First-principles data

## Mn3Pt (space group P6_3/mmc, #194)
r²SCAN results
D_calc: 10.27 g/cm^3
cohesive energy Ec: 4.30 eV atom⁻¹
DOS at the Fermi level: 0.48 per eV per atom

## FeMnN3Si (space group P2_1, #4)
r²SCAN results
D_calc: 4.62 g/cm^3
E_compound − E_competing phases: 25 meV atom⁻¹
cohesive energy Ec: 5.20 eV atom⁻¹